First-principles data

crystal & space group & case & functional & remark & a_iso(⁹¹Zr) [MHz] \\
\hline
monoclinic ZrO2 & P21/c & Ga on Zr's site next to Ge on Zr's site, charge 0, spin 1/2, about C1 symmetry, nucleus: Zr with 7 O at 2.07 to 2.24 Å, 3.89 Å from the atom with the most spin & PBEsol on HSE06 geometries & a lower, rearranged state exists; the isotropic part is numerically unsure by about 3 MHz; the isotropic part lacks core polarization & 2.07 \\